Computed values

DFT-r2SCAN run on H_i in amorphous InGaZnO4, 168-atom supercell, sample 7 (remark: a learned potential made the glass; the activation energy is too high, to judge by measurements) finished: long-range E_m from the lowest-energy site in the +1 charge state = 1.24 eV